First-principles data

The (100) surface of Cu2PS4 [I-42m] (13.3 Å film) was studied in HSE (remark: doubtful: it includes the strain energy of another functional's geometry), where its specific surface energy equals 0.2 J m-2.